First-principles data

We ran DFT (r2SCAN) on monoclinic β-Ga2O3 (C2/m) with 2.5% of the Ga atoms replaced by Zr (9.5×10²⁰ cm⁻³) (periodic array of neutral dopants, site beside 6 O, at the undoped r2SCAN lattice, site symmetry m) (remark: not checked against measurements) and found that its mean nearest-neighbor distance of Zr is 2.093 Å, its shortest nearest-neighbor distance of Zr is 2.016 Å, its longest nearest-neighbor distance of Zr is 2.184 Å, its displacement of Zr from the lattice site is 0.12 Å and its mean nearest-neighbor distance of the replaced atom in the undoped host is 1.998 Å.